DD-PBE0 on HSE06 geometries gives a S atom occupying an O lattice site complexed with an Y atom occupying a Hf lattice site in monoclinic hafnia (space group P2_1/c, #14) (charge 0, spin 1/2, on the O site with 3 Hf at a mean 2.08 Å, about C1 symmetry, nucleus: Hf with 6 O at 2.05 to 2.24 Å and 1 S at 2.44 Å, 2.44 Å from the atom with the most spin) (remark: this charge is never the stable one; the isotropic part lacks core polarization) an isotropic hyperfine coupling constant of ¹⁷⁷Hf of 7.19 MHz and an axial part (A∥ − A_iso)/2 of the ¹⁷⁷Hf hyperfine tensor of 2.90 MHz.